DFT results

[HSE] La2LuZr3Ga4 (C222): density of states within about 0.4 eV of the Fermi energy = 0.803 states/eV per atom, highest Gamma-point phonon wavenumber of the calculated cell = 217.9 cm⁻¹, mixing energy relative to LaLu2Ga2 and LaZr2Ga2 in the I4/mmm structure = 19.28 meV atom⁻¹
[r2SCAN+D4] α′-Ga2S3 (Cc), +1.2% (001) biaxial strain: ε∞ (isotropic average) = 5.386, long-wavelength index of refraction (isotropic average) = 2.321 [experimental value: unstrained Ga2S3 (γ, F-43m): electronic permittivity = 5.8 (298 K, infrared reflectivity)]
[LDA] MgHfGa2 (P4/mmm): density of states within about 0.2 eV of the Fermi energy = 0.357 states/eV per atom, Fermi velocity averaged over the Fermi surface = 6.973 10⁵ m/s
[HSE] Na2ZnSnCl6 (R3): frequency of the lowest Γ-point optical mode (negative values denote imaginary frequencies) = 31.42 cm⁻¹
[HSE] Na3WO3F3 (R3): theoretical bandgap energy = 6.19 eV
[GGA-PBEsol] Ti4CuGa (I422) (remark: without LO-TO splitting): ω_max(Γ) = 349 cm⁻¹
[LDA] TiWGe2Si2 (C2) (remark: doubtful: it includes the strain energy of another functional's geometry): heat of formation = -0.35 eV per atom
[HSE12s] InGa5N6 (P31m): theoretical bandgap energy = 2.81 eV